First-principles data

Within r2SCAN+rVV10 shifted to the HSE06 gap, Na4Au2BiSb [Amm2] is found to have a long-wavelength refractive index of 3.98, an ε_inf of 15.9, a refractive index at 589 nm of 3.59, a birefringence Δn at long wavelengths of 1.815, an optical birefringence at 589 nm of 1.676 and a direct absorption edge (α = 1 μm⁻¹) of 0.95 eV. Rb3Pm2HoSe6 [C2/m] was studied in r2SCAN+rVV10 shifted to the HSE06 gap, where its long-wavelength refractive index equals 2.27, its ε_inf equals 5.17, its refractive index at 589 nm equals 2.42, its birefringence Δn at long wavelengths equals 0.117, its optical birefringence at 589 nm equals 0.164 and its reciprocal dispersive power equals 10. Within r2SCAN+rVV10 shifted to the HSE06 gap, C10H20CuN2O6 [P21/c] is found to have a long-wavelength refractive index of 1.53, an ε_inf of 2.33, a refractive index at 589 nm of 1.54, a birefringence Δn at long wavelengths of 0.097, an optical birefringence at 589 nm of 0.103 and a reciprocal dispersive power of 68. TlCeS2Cl [P21/m] was studied in r2SCAN+rVV10 shifted to the HSE06 gap, where its long-wavelength refractive index equals 2.50, its ε_inf equals 6.23, its refractive index at 589 nm equals 3.02, its birefringence Δn at long wavelengths equals 0.278, its optical birefringence at 589 nm equals 0.527 and its direct absorption edge (α = 1 μm⁻¹) equals 2.08 eV. Within r2SCAN shifted to the HSE06 gap, Na2Er2HfS6 [C2/m] is found to have a long-wavelength refractive index of 2.29, an ε_inf of 5.26, a refractive index at 589 nm of 2.43, a birefringence Δn at long wavelengths of 0.183, an optical birefringence at 589 nm of 0.236 and a reciprocal dispersive power of 12. Within r2SCAN+rVV10 shifted to the HSE06 gap, Tl2HgI2F2 [C2/m] is found to have a long-wavelength refractive index of 2.27, an ε_inf of 5.17, a refractive index at 589 nm of 2.42, a birefringence Δn at long wavelengths of 0.214, an optical birefringence at 589 nm of 0.285 and a direct absorption edge (α = 1 μm⁻¹) of 2.93 eV. Within r2SCAN+rVV10 shifted to the HSE06 gap, C20H10O2 [C2/c] is found to have a long-wavelength refractive index of 2.06, an ε_inf of 4.23, a refractive index at 589 nm of 2.30, a birefringence Δn at long wavelengths of 0.332, an optical birefringence at 589 nm of 0.286 and a direct absorption edge (α = 1 μm⁻¹) of 2.55 eV. Na4GaBr5 [C2/m] was studied in r2SCAN+rVV10 shifted to the HSE06 gap, where its long-wavelength refractive index equals 1.85, its ε_inf equals 3.41, its refractive index at 589 nm equals 1.90, its birefringence Δn at long wavelengths equals 0.015, its optical birefringence at 589 nm equals 0.017 and its reciprocal dispersive power equals 21. Ba3GdLuS6 [R-3c] was studied in r2SCAN+rVV10 shifted to the HSE06 gap, where its long-wavelength refractive index equals 2.30, its ε_inf equals 5.29, its refractive index at 589 nm equals 2.42, its birefringence Δn at long wavelengths equals 0.106, its optical birefringence at 589 nm equals 0.159 and its reciprocal dispersive power equals 13. PrH2Cl [R-3m] was studied in r2SCAN+rVV10 shifted to the HSE06 gap, where its long-wavelength refractive index equals 2.17, its ε_inf equals 4.72, its refractive index at 589 nm equals 2.31, its birefringence Δn at long wavelengths equals 0.201, its optical birefringence at 589 nm equals 0.299 and its direct absorption edge (α = 1 μm⁻¹) equals 2.72 eV. Cd5MnBr12 [C2/m] was studied in r2SCAN+U+rVV10 shifted to the HSE06 gap, where its long-wavelength refractive index equals 1.99, its ε_inf equals 3.95, its refractive index at 589 nm equals 2.04, its birefringence Δn at long wavelengths equals 0.034, its optical birefringence at 589 nm equals 0.036 and its reciprocal dispersive power equals 26. Within r2SCAN shifted to the HSE06 gap, LaNpO4(OH)2 [P-1] is found to have a long-wavelength refractive index of 1.96, an ε_inf of 3.85, a refractive index at 589 nm of 2.02, a birefringence Δn at long wavelengths of 0.272, an optical birefringence at 589 nm of 0.295 and a reciprocal dispersive power of 23. BiICl4 [C2/c] was studied in r2SCAN+rVV10 shifted to the HSE06 gap, where its long-wavelength refractive index equals 2.11, its ε_inf equals 4.47, its refractive index at 589 nm equals 2.22, its birefringence Δn at long wavelengths equals 0.423, its optical birefringence at 589 nm equals 0.502 and its reciprocal dispersive power equals 13. Within r2SCAN+rVV10 shifted to the HSE06 gap, PbYbBr4 [P2/m] is found to have a long-wavelength refractive index of 2.00, an ε_inf of 4.00, a refractive index at 589 nm of 2.12, a birefringence Δn at long wavelengths of 0.150, an optical birefringence at 589 nm of 0.239 and a direct absorption edge (α = 1 μm⁻¹) of 2.38 eV. Ti3Au4Sn4 [I-42m] was studied in r2SCAN shifted to the HSE06 gap, where its long-wavelength refractive index equals 4.71, its ε_inf equals 22.2, its refractive index at 589 nm equals 3.67, its birefringence Δn at long wavelengths equals 0.037, its optical birefringence at 589 nm equals 0.605 and its direct absorption edge (α = 1 μm⁻¹) equals 1.14 eV. ZnF2·2H2O [C2/m] was studied in r2SCAN+rVV10 shifted to the HSE06 gap, where its long-wavelength refractive index equals 1.49, its ε_inf equals 2.21, its refractive index at 589 nm equals 1.50, its birefringence Δn at long wavelengths equals 0.068, its optical birefringence at 589 nm equals 0.068 and its reciprocal dispersive power equals 94. Within r2SCAN+rVV10 shifted to the HSE06 gap, Ga3HfCl7 [Cm] is found to have a long-wavelength refractive index of 2.07, an ε_inf of 4.28, a refractive index at 589 nm of 2.16, a birefringence Δn at long wavelengths of 0.086, an optical birefringence at 589 nm of 0.114 and a reciprocal dispersive power of 15. C9H6O4Zn [P21/c] was studied in r2SCAN+rVV10 shifted to the HSE06 gap, where its long-wavelength refractive index equals 1.80, its ε_inf equals 3.24, its refractive index at 589 nm equals 1.85, its birefringence Δn at long wavelengths equals 0.218, its optical birefringence at 589 nm equals 0.250 and its reciprocal dispersive power equals 20. Within r2SCAN shifted to the HSE06 gap, cubic promethia (remark: 4f levels left out) is found to have a long-wavelength refractive index of 1.94, an ε_inf of 3.76, a refractive index at 589 nm of 1.98, a reciprocal dispersive power of 38, a direct absorption edge (α = 1 μm⁻¹) of 5.25 eV and a computed energy difference ΔE (absorption onset minus band gap) of 0.06 eV. Within r2SCAN shifted to the HSE06 gap, CsRbZrF6 [P-31c] is found to have a long-wavelength refractive index of 1.41, an ε_inf of 1.99, a refractive index at 589 nm of 1.42, a birefringence Δn at long wavelengths of 0.013, an optical birefringence at 589 nm of 0.013 and a reciprocal dispersive power of 80. CsSrI3 (cesium strontium iodide) [Cmcm] was studied in r2SCAN+rVV10 shifted to the HSE06 gap, where its long-wavelength refractive index equals 1.84, its ε_inf equals 3.37, its refractive index at 589 nm equals 1.88, its birefringence Δn at long wavelengths equals 0.008, its optical birefringence at 589 nm equals 0.009 and its reciprocal dispersive power equals 27. Within r2SCAN shifted to the HSE06 gap, CsAlH2 [Cmcm] is found to have a long-wavelength refractive index of 2.23, an ε_inf of 4.98, a refractive index at 589 nm of 2.20, a birefringence Δn at long wavelengths of 0.800, an optical birefringence at 589 nm of 0.693 and a direct absorption edge (α = 1 μm⁻¹) of 1.39 eV. Within r2SCAN shifted to the HSE06 gap, Ba2AcSbO6 [C2/m] is found to have a long-wavelength refractive index of 1.94, an ε_inf of 3.75, a refractive index at 589 nm of 1.97, a birefringence Δn at long wavelengths of 0.020, an optical birefringence at 589 nm of 0.022 and a reciprocal dispersive power of 42. Within r2SCAN+rVV10 shifted to the HSE06 gap, CaCeAg2Br8 [P2/m] is found to have a long-wavelength refractive index of 2.29, an ε_inf of 5.22, a refractive index at 589 nm of 2.05, a birefringence Δn at long wavelengths of 0.257, an optical birefringence at 589 nm of 1.275 and a direct absorption edge (α = 1 μm⁻¹) of 1.19 eV.